DFT results

* half-Heusler VRuSb [F-43m], (110) surface, 8.4 Å film: GW (G0W0@r2SCAN) theoretical bandgap energy 0.33 eV
* Ba2 Pt1, (11-20)-cut slab, thickness t ≈ 9 Å: DFT-HSE06 theoretical bandgap energy 0.00 eV
* ordered Ge0.2Si0.8 [I4_1/amd], (001) face, slab thickness 6.8 Å, H-passivated: DFT-r2SCAN theoretical bandgap energy 1.85 eV; vs experiment: Ge0.2Si0.8 (alloy, amorphous): optical gap = 1.62 eV (film, hydrogenated (a-Si1-xGex:H), glow discharge)
* Al1 In1 N4 Sc2 [P4mm]: DFT-HSE06 theoretical bandgap energy 1.26 eV